## Sn2HfSSe5, ultrathin sheet, under an in-plane biaxial strain of +0.75%
LDA results
E_vac − E_VBM: 6.01 eV